{"formula": "AgCu2", "sg": "Fd-3m", "xc": "r²SCAN", "density of states within about 0.4 eV of the Fermi level [states/eV per atom]": 0.278}